Computed values

a shorted capacitor of wurtzite AlN (0001) between Pt(110) electrodes, 8 cation planes thick, fcc Pt strained to fit the film, abrupt single-domain model by HSE06 band edges on the r2SCAN+rVV10 line-up (remark: this method missed its lab check; an electrode reconstructed) => electron Schottky barrier height with polarization pointing away from the interface 3.66 eV, Φ$_n$ (P pointing toward the interface) 3.50 eV, Schottky barrier for holes Φ$_{Bp}$ (P away from the contact) 2.01 eV, E$_F$ − E$_V$ at the interface that the polarisation points towards 2.16 eV
bixbyite In$_2$O$_3$ (No. 206), $\mathrm{N_{O}}$ defect, q = +3, spin moment 2 μB, N relaxed off-site, defect density 1e20 cm⁻³, without phonon-carrier scattering by PBEsol (partly with r2SCAN force constants) + T-matrix and Boltzmann transport (remark: the same calculation in r2SCAN missed its lab check on dopants that give free carriers; leaves out scattering by the defect's spin or reorientation; rough, as an atom is too loosely held to be harmonic) => mean phonon-defect scattering rate τ⁻¹ at 0.5 THz from the mass perturbation V$_M$ alone 5e-06 ns⁻¹, mean phonon-defect scattering rate τ⁻¹ at 1 THz from the mass perturbation V$_M$ alone 7.6e-05 ns⁻¹, mean phonon-defect scattering rate τ⁻¹ at 1.5 THz from the mass perturbation V$_M$ alone 0.00037 ns⁻¹, mean phonon-defect scattering rate τ⁻¹ at 2 THz from the mass perturbation V$_M$ alone 0.0012 ns⁻¹, mean phonon-defect scattering rate τ⁻¹ at 3 THz from the mass perturbation V$_M$ alone 0.0037 ns⁻¹, mean phonon-defect scattering rate τ⁻¹ at 4 THz from the mass perturbation V$_M$ alone 0.0047 ns⁻¹